{"formula": "calcium copper oxychloride", "sg": "I4/mmm", "case": "+2.4% shear deformation between [110] and [001]", "xc": "PBE+D3(BJ)", "density of states within about 0.2 eV of the Fermi level [states/eV per atom]": 0.126, "energy relative to the unstrained cell [meV/atom]": 0.774, "shear stress [GPa]": 0.648}